Calculated properties

Formula, Space group, Theory, Result
In2TaCl6, #139, r2SCAN+rVV10, me* (∥ ab) 2.0 m0; effective mass of electrons along the crystallographic c axis 1.5 m0
Ba2MoN3, #2, r2SCAN meta-GGA, electron effective mass along an axis tilted 16 degrees from [011] 0.71 m0; electron effective mass along an axis tilted 25 degrees from [11−1] 0.77 m0; electron effective mass along an axis tilted 13 degrees from [1−11] 0.86 m0
Cu3InO6, #65, r2SCAN meta-GGA, effective mass of electrons along the crystallographic c axis 1.1 m0; me* along b 4.3 m0; conduction-band effective mass along a 6.2 m0
LaPuN2I, #11, r2SCAN meta-GGA, conduction-band effective mass along the [10−1] axis 25 m0
LiSbBr4, P2/m, r2SCAN+rVV10, me* along b 0.26 m0; electron effective mass along an axis tilted 14 degrees from [101] 0.85 m0; electron effective mass along an axis tilted 12 degrees from [10−1] 1.0 m0
ZrH2Po, #160, r2SCAN meta-GGA, me* (∥ ab) 0.33 m0; effective mass of electrons along the crystallographic c axis 0.36 m0
TlPuSiS4, P-1, r2SCAN+rVV10, electron effective mass along an axis tilted 7 degrees from [1−10] 4.0 m0; electron effective mass along an axis tilted 8 degrees from [110] 42 m0
K2PbCu(NO2)6 (potassium lead hexanitrocuprate(II)), #69, r2SCAN meta-GGA, conduction-band effective mass along a 0.85 m0; me* along b 1.1 m0
C4H14Br2N2, #14, r2SCAN+rVV10, effective mass of electrons at an angle of 18° to the normal of the (100) plane 0.64 m0; effective electron mass at 18° to the c direction 1.1 m0; me* along b 1.5 m0
Li2PbTeO6, #34, r2SCAN meta-GGA, effective mass of electrons along the crystallographic c axis 0.40 m0; me* along b 0.43 m0; conduction-band effective mass along a 0.60 m0
LaGdCu2O2Te2, P4mm, r2SCAN meta-GGA, me* (∥ ab) 5.5 m0; effective mass of electrons along the crystallographic c axis 1.7 m0
Ca2MgSb2, Cmc21, r2SCAN+rVV10, conduction-band effective mass along a 0.14 m0; effective mass of electrons along the crystallographic c axis 0.81 m0; me* along b 0.89 m0